Simulation summary

Calculations on Al$_{3}$B$_{4}$N [P3m1] with r²SCAN yield a magnetic moment per atom of 0.00 Bohr magnetons per atom.
Calculations on ScCr2Ga [I4/mmm] with r2SCAN+rVV10 yield a ΔE$_{f}$ of -0.21 eV/atom.
With r²SCAN, we obtain for Co$_{2}$H$_{6}$La [Cmmm] a ρ of 5.68 g cm⁻³.
With r²SCAN, we obtain for B$_{2}$Ga$_{3}$Mo$_{2}$ [Cmmm] a magnetic moment per atom of 0.00 Bohr magnetons per atom.
Calculations on PbInBSe4 [I-4] with HSE yield a calculated bandgap of 2.20 eV.
With r2SCAN, from the elastic constants, we obtain for GaN$_{4}$TaZn$_{2}$ [I$\bar{4}$2m] a longitudinal sound velocity v$_{l}$ (polycrystalline average) of 6.04 km/s, a v$_{t}$ (polycrystal) of 3.13 km/s and a Debye temperature (T$_{D}$) derived from the elastic tensor of 450 K.
With r²SCAN, we obtain for Rh2AlSi [Fm-3m] a ΔE$_{f}$ of -0.84 eV/atom.
Calculations on Au$_{3}$Cs [P6/mmm] with r²SCAN yield a ρ of 9.23 g cm⁻³, an E$_{compound}$ − E$_{competing}$ phases of 19 meV/atom, an atomization energy per atom of 2.97 eV/atom and a density of states at the Fermi level of 0.19 per eV per atom.
With r²SCAN, we obtain for lithium stannate [C2/c] a ρ of 5.15 g cm⁻³, an E$_{compound}$ − E$_{competing}$ phases of -49 meV/atom and an atomization energy per atom of 4.55 eV/atom. As measured, Li2SnO3 (β, C2/c) has a density of 4.98 g/cm³ (single crystal, X-ray density, X-ray diffraction).
Calculations on Ca$_{2}$PbTl [Fm$\bar{3}$m] with GGA-PBE yield a magnetic moment per atom of 0.00 Bohr magnetons per atom.
Calculations on PI3 [P63] with r2SCAN+rVV10 yield a calculated bandgap of 2.16 eV.
Calculations on BiLaO$_{2}$Te [I4$_{1}$/amd] with r2SCAN+rVV10 (remark: without LO-TO splitting) yield an ω$_{max}$(Γ) of 503 cm^-1.